DFT results

A top Al atom (originally bonded to 3 F and 3 O) carrying 3 Me2amd (the surface has 3 F fewer; Me2amd = N,N'-dimethylacetamidinate) on fluorinated α-Al2O3(0001), with 10.2 F per nm² (in a rebuilt form of the surface, 1.37 nm² cell) was studied in r2SCAN+rVV10 (remark: a state may be metastable; the surface has many rebuilt forms, and lower ones may exist), where its Bader charge of the Al atom equals 2.56 e, its total Bader charge of the ligands equals -2.40 e, its outward displacement of the Al atom equals 0.31 Å, its length of the Al atom's shortest bond to the surface equals 1.92 Å and its number of the Al atom's remaining bonds to the surface equals 3.